crystal & symmetry & case & functional & ΔE$_{rxn}$ for hydrolytic decomposition yielding NH$_{3}$ [eV per H₂O] \\
\hline
TiMgN$_{2}$ & R-3m, no. 166 & anion: N & DFT (r2SCAN) & -1.71 \\
ZnMgCaN$_{2}$ & P3m1, no. 156 & anion: N & hybrid DFT (HSE06) & -2.50 \\
Hf$_{4}$N$_{5}$ & I4/m, no. 87 & anion: N & DFT (r2SCAN) & -1.76 \\
Zr$_{5}$MgN$_{6}$ & C2/m, no. 12 & anion: N & DFT (r2SCAN) & -1.52 \\